Calculated properties

When a free-standing (101) film of 6 cation layers cut from tetragonal (P42/nmc) Hf0.5Zr0.5O2 (indexed on a 3.6 × 3.6 × 5.2 Å cell, Hf and Zr in alternate planes, bare, doped with 2 Ga for Hf and 1 O vacancy per 45 Å² cell, dopants in the second cation layer) is calculated with r2SCAN+rVV10 (remark: this method missed its lab check; the doped film is only metastable; the doped film is only metastable with the dopants in the middle), the ΔE_seg(Ga) relative to the middle of the film, < 0 if favorable is -0.364 eV per Ga.